Within r2SCAN + one-dimensional multiphonon theory with HSE06 coupling, Os on Hf's site in monoclinic HfO2 in P21/c (net spin 1 μB at charge -1 and 0 μB at charge -2) (remark: the carrier changes its orbital on the way; such values missed their lab check badly, and real capture can be far faster) is found to have a direct non-radiative multiphonon capture cross-section for electrons at 300 K, defect initially in charge state -1 of 8.5e-17 cm².